Simulation summary

crystal; space group; system; theory; remark; result
Cs5Bi3B2S10; P2/m; gap: HSE06, wavelength: 589, thickness: 500; r2SCAN+rVV10 with independent particles and HSE06's gap, where absorption reaches 1 per μm; by direct transitions alone, 0.23 eV above the indirect gap; E(α = 1 μm⁻¹) 2.36 eV
Na2ReCl6; R-3; -; r2SCAN+rVV10; -; "max. atomic moment 1.82 μB; Js 0.00 T; energy by which FM order is favored over the best competing order -9.4 meV per magnetic atom"
CsHfTaO5; C2/m; -; r²SCAN; -; calculated direct band gap 4.81 eV
Cs2AgCuO2; C2/m; -; HSE06; -; calculated direct band gap 2.38 eV